compound; space group; method; result
Cs4Pa3Ge4O17; C2/m; DFT-r2SCAN; "unsigned on-site spin magnetic moment (Pa, w/ SOC) 0.21 μ_B; spin contribution to the total magnetic moment with SOC 0.82 μB per formula unit"
Ba2Ga3Sn; Pmm2; DFT-r2SCAN; "reflectivity for light of wavelength 450 nm 42 %; reflectivity for light of wavelength 550 nm 39 %; reflectivity for light of wavelength 633 nm 49 %; reflectivity for light of wavelength 650 nm 50 %"
W3MoSe4S4; P3m1; r2SCAN+rVV10; "theoretical minimum direct band gap 0.62 eV; theoretical E_g (with SOC) 0.43 eV"
H3PO3; Pna21; r2SCAN+rVV10 shifted to the HSE06 gap; "real part of the refractive index for E ∥ a at 589 nm 1.54; refractive index along the b axis at 589 nm 1.56; n (E ∥ c, λ = 589 nm) 1.53"
Zr3S; I-4; DFT-r2SCAN; DOS at E_F 0.71 per eV per atom
Sr3Ca5Mn8O21; P1; r2SCAN+U; "⟨V_Bader⟩(Sr) 15.8 Å^3; ⟨V_Bader⟩(Ca) 11.7 Å^3; ⟨V_Bader⟩(Mn) 8.7 Å^3; ⟨V_Bader⟩(O) 12.9 Å^3"
CaCuAs2O7; P21/c; DFT-r2SCAN; "ratio of bulk modulus to shear modulus 2.03; P-wave velocity V_P 5.62 km s⁻¹; transverse wave speed c_T 3.06 km s⁻¹; average sound velocity 3.42 km s⁻¹; T_D 435 K; minimum phonon thermal conductivity 1.2 W/(m K)"
Ca2ZnPN; P21/m; DFT-r2SCAN; "Zn-site V_zz 16.0 ×10²¹ V/m²; η of the EFG at Zn 0.50; Zn NQCC (absolute value) 47.3 MHz; Zn NQR frequency ν_NQR (highest line) 13.6 MHz; P-site V_zz 0.62 ×10²¹ V/m²; η of the EFG at P 0.63"
Li3BaTcN3; R-3; DFT-HSE06; theoretical energy gap 1.33 eV
Cs2UF6; Immm; r2SCAN+U; effective mass of holes in the a direction 7.1 m_e
Ag2Sc2NpSe6; C2/m; r2SCAN+rVV10; theoretical energy gap 0.99 eV
K2YNpTe4; P2/m; r2SCAN+rVV10; effective mass of electrons 0.58 m_e